Simulation summary

Compound  Space group  Case  Functional  Result  observed
trigonal cesium strontium cadmium iodide (Cs₂SrCdI₆)  P-3m1, No. 164  -  r²SCAN+rVV10  energy of formation -1.51 eV per atom  -
tetragonal FeSi₂ (iron disilicide)  P4/mmm, No. 123  -  r2SCAN  density 5.06 g/cm³; energy above competing phases 71 meV/atom; cohesive energy 4.88 eV/atom; states at Fermi level 0.30 per eV per atom  density 4.79 g/cm³ (tetragonal)
tetragonal yttrium indium titanium oxide (YInTiO₅)  P-4m2, No. 115  -  r2SCAN  calculated least direct gap 1.95 eV  -
orthorhombic titanium tantalum oxide (TiTa₂O₇)  Pnma, No. 62  -  r²SCAN+rVV10  density 7.60 g/cm³; energy above competing phases 24 meV/atom; cohesive energy 7.34 eV/atom  -
monoclinic GdMnO₆RhSr  Pc, No. 7  -  r²SCAN+U  calculated band gap 0.47 eV  -
Zr4Mn6InGa  P-3m1  -  r2SCAN  largest atomic moment 3.59 μB; magnetisation 0.00 T; size of the spin polarisation at Fermi level 0.00 %; lead of parallel spins over the best other order -15 meV per magnetic atom  -
triclinic MnOS₃Sr₂  P1, No. 1  -  r2SCAN  largest atomic moment 4.15 μB; magnetisation 0.00 T; lead of parallel spins over the best other order -60 meV per magnetic atom  -
trigonal Ni₂S₂Te  P-3, No. 147  -  r²SCAN+rVV10  calculated band gap 0.00 eV  -
monoclinic lanthanum osmium oxide (LaOsO₄)  P2₁/c, No. 14  -  r2SCAN  energy of formation -2.30 eV per atom  -
monoclinic As₆B₁₆Cr₃V₃₃  C2, No. 5  -  r2SCAN  bulk modulus 244 GPa  -
tetragonal B₂O₅Si  P4₁22, No. 91  spin polarisation off  r²SCAN+rVV10  energy of formation -2.70 eV per atom  -
Y2Mg2RuIr4Zn3  Pm  -  r2SCAN  shear modulus 58 GPa; Young's modulus 154 GPa  -